First-principles data

[r2SCAN] Cu2CdSiTeS3 (space group Cm): effective hole mass parallel to b = 0.44 m0, hole effective mass at 18° from the normal to the bc plane = 1.3 m0, m* of holes at 18° from the c-axis = 4.2 m0
[r2SCAN+U+rVV10] V(SO4)2 (vanadium(IV) sulfate) (space group No. 12): hole mass 27° off [10−1] = 13 m0, hole mass 10° off [101] = 27 m0, effective hole mass parallel to b = 45 m0
[r2SCAN+rVV10] C4H6ClLiO6 (space group P-1): hole eff. mass (17° from a) = 22 m0, hole mass 11° off [1−1−1] = 36 m0
[r2SCAN] Rb2TlBiO4 (space group No. 82): mh (∥ ab) = 1.6 m0, c-axis hole mass mh,c = 0.74 m0
[r2SCAN] Na(H2SeO3)(HSeO3) (space group No. 7): effective hole mass parallel to b = 3.5 m0, m* of holes at 8° from the c-axis = 11 m0
[r2SCAN+rVV10] HgBeTe2 (space group Cm): effective hole mass parallel to b = 0.13 m0, effective mass of holes at 23° to the ab-plane normal = 0.54 m0, hole eff. mass (23° from a) = 3.7 m0
[r2SCAN] Gd2H4S (space group No. 166): mh (∥ ab) = 0.19 m0, c-axis hole mass mh,c = 10 m0
[r2SCAN] α-Na2S2 (space group P-62m): mh (∥ ab) = 2.3 m0, c-axis hole mass mh,c = 0.73 m0
[r2SCAN+rVV10] C15H19NO3 (space group No. 4): hole effective mass at 19° from the normal to the bc plane = 31 m0
[r2SCAN] Ba2Nb2O7 (space group No. 12): hole eff. mass (13° from a) = 2.6 m0, effective mass of holes at 13° to the ab-plane normal = 3.1 m0, effective hole mass parallel to b = 10 m0
[r2SCAN] La2WO6 (space group No. 61): mh* along a = 2.8 m0, effective hole mass parallel to b = 5.0 m0, c-axis hole mass mh,c = 23 m0
[r2SCAN] Na2PaNpN4 (space group No. 10): effective hole mass parallel to b = 3.7 m0, mh* along a = 12 m0
[r2SCAN+rVV10] Tl2CaMgCl6 (space group C2/m): effective hole mass parallel to b = 1.9 m0, hole effective mass at 17° from the normal to the bc plane = 2.6 m0, m* of holes at 17° from the c-axis = 4.4 m0
[r2SCAN+rVV10] C5H5AgN2O2 (space group P21/c): m* of holes at 3° from the c-axis = 2.2 m0, hole effective mass at 3° from the normal to the bc plane = 3.1 m0
[r2SCAN+rVV10] In2(N2H6)F8·2H2O (space group P-1): hole mass 12° off [111] = 6.1 m0, hole mass 14° off [01−1] = 8.8 m0, hole effective mass at 26° from the normal to the bc plane = 26 m0
[r2SCAN+U] Ra2LaMoO6 (space group No. 12): effective mass of holes at 5° to the ab-plane normal = 3.6 m0, effective hole mass parallel to b = 5.9 m0, hole eff. mass (5° from a) = 10 m0